DFT results

Formula; Symmetry; System; Method; Result
Sn2S3Te; P3m1; neutral S vacancy (site 5 of 6), 48-atom cell; r2SCAN+D3(BJ); electronic density of states near the Fermi level (within about 0.4 eV) 0.202 states/eV per atom
MnY₂KO₅; Immm; -; r2SCAN-L; "electronic density of states near the Fermi level (within about 0.4 eV) 0.174 states/eV per atom; spin polarisation near the Fermi level 99.89 %; max. atomic spin moment ms 3.610 μ_B"
Al₄IrEuSi₂; P4/mmm; substitutional La impurity at the Eu site (La_{Eu}), 1-in-4 replacement; HSE06 hybrid DFT; "electronic density of states near the Fermi level (within about 0.4 eV) 0.212 states/eV per atom; spin polarisation near the Fermi level 3.68 %; net magnetic moment of the simulation cell (spin only) 20.84 μ_B; max. atomic spin moment ms 6.931 μ_B"
AlTaTi₂C₂; P-3m1; substitutional P impurity at the C site (P_{C}) (next to 3 Ta and 3 Ti), 1-in-16 replacement; r2SCAN meta-GGA; electronic density of states near the Fermi level (within about 0.4 eV) 0.329 states/eV per atom
Nb₂TiN₃; P-6m2; substitutional P impurity at the N site (P_{N}) (next to 6 Nb), 1-in-12 replacement; DFT (PBEsol); electronic density of states near the Fermi level (within about 0.4 eV) 0.435 states/eV per atom
Sn₈Co; P31m; neutral Sn self-interstitial (Snᵢ), 27-site supercell; r2SCAN meta-GGA; electronic density of states near the Fermi level (within about 0.4 eV) 0.440 states/eV per atom
Cr₁₅Sb; Immm; closely spaced dopants; MS0; electronic density of states near the Fermi level (within about 0.4 eV) 0.693 states/eV per atom
Cu₂Au₃Zr₃; P-62m; substitutional Nb impurity at the Zr site (Nb_{Zr}), 1-in-9 replacement; SG4; electronic density of states near the Fermi level (within about 0.4 eV) 0.871 states/eV per atom
Sn₂Ir; Fm-3m; substitutional In impurity at the Sn site (In_{Sn}), 1-in-16 replacement; r2SCAN+D3(BJ)+SOC; electronic density of states near the Fermi level (within about 0.4 eV) 0.397 states/eV per atom
MoNbS₂Se₂; Pmm2; neutral S vacancy defect (Vac_{S}) (next to 2 Mo and 1 Nb), 24-site supercell; SG4; electronic density of states near the Fermi level (within about 0.4 eV) 0.498 states/eV per atom
Al₄Ni₅Sc; P4/mmm; -; TM; electronic density of states near the Fermi level (within about 0.4 eV) 0.503 states/eV per atom
Mo₃TiS₂Te₆; Pm; substitutional vanadium impurity at the Mo site (next to 2 S and 4 Te), 1-in-6 replacement; DFT-LDA; electronic density of states near the Fermi level (within about 0.4 eV) 0.566 states/eV per atom
Y8Bi3SbTe4; R-3m; -; SOGGA11; electronic density of states near the Fermi level (within about 0.4 eV) 0.411 states/eV per atom
ordered YAs₀.₇₅Sb₀.₂₅; Cmmm; -; r2SCAN meta-GGA; electronic density of states near the Fermi level (within about 0.4 eV) 0.101 states/eV per atom
CdZr₂Mg₂; I4/mmm; -; DFT-LDA; electronic density of states near the Fermi level (within about 0.4 eV) 0.887 states/eV per atom
Hf₃Ge₂; P4/mbm; substitutional Li impurity at the Hf site (Li_{Hf}) (4-fold site), 1-in-18 replacement; DFT (PBEsol); electronic density of states near the Fermi level (within about 0.4 eV) 0.579 states/eV per atom